With harmonic transition-state theory on r2SCAN+rVV10//rev-vdW-DF2, we obtain for CH₂NH₂(ads) → CH₂NH(ads) + H(ads) on the Mo(111) surface (remark: the same calculation in rev-vdW-DF2 missed its lab check on barriers) a log₁₀ of the forward rate constant kf (s⁻¹) at 200 °C of 5.3, a log₁₀ of the forward rate constant kf (s⁻¹) at 300 °C of 6.7, a log₁₀ of the forward rate constant kf (s⁻¹) at 400 °C of 7.7 and a 300 °C reverse rate constant per site at unit coverages, log10(k/s⁻¹) of -0.1. Calculations on the reaction Ru(EtCp)(dmpd)* → Ru(dmpd)* + (EtCp)* on Ru(0001) precovered with 3.8 NH per nm² (1.59 nm² cell, dmpd: 2,4-dimethylpentadienyl) with harmonic transition-state theory on RPBE//rev-vdW-DF2 (remark: the saddle is mainly another motion than the bond's breaking; may be too fast, as any rise to the separated fragments isn't counted; the reactant is unbound in this method, so this means little) yield a log₁₀ of the forward rate constant kf (s⁻¹) at 200 °C of 0.0, a log₁₀ of the forward rate constant kf (s⁻¹) at 300 °C of 2.3 and a log₁₀ of the forward rate constant kf (s⁻¹) at 400 °C of 3.9. With harmonic transition-state theory on r2SCAN+rVV10//rev-vdW-DF2, we obtain for CH₂CH₂OH(ads) → CH₂CHOH(ads) + H(ads) on the Rh(111) surface (remark: the same calculation in rev-vdW-DF2 missed its lab check on barriers; the slab's lower magnetic state isn't used) a log₁₀ of the forward rate constant kf (s⁻¹) at 200 °C of 8.8, a log₁₀ of the forward rate constant kf (s⁻¹) at 300 °C of 9.5, a log₁₀ of the forward rate constant kf (s⁻¹) at 400 °C of 10.0 and a 300 °C reverse rate constant per site at unit coverages, log10(k/s⁻¹) of 5.4. Calculations on the reaction CH2C(O)O* + O* → CHC(O)O* + OH* on Ir(111) with harmonic transition-state theory on r2SCAN+rVV10//rev-vdW-DF2 (remark: the same calculation in rev-vdW-DF2 missed its lab check on barriers) yield a log10 of the site-normalized forward rate constant in s⁻¹ at unit coverages, 200 °C of -2.9, a log10 of the site-normalized forward rate constant in s⁻¹ at unit coverages, 300 °C of -0.1, a log10 of the site-normalized forward rate constant in s⁻¹ at unit coverages, 400 °C of 1.9 and a 300 °C reverse rate constant per site at unit coverages, log10(k/s⁻¹) of 3.6.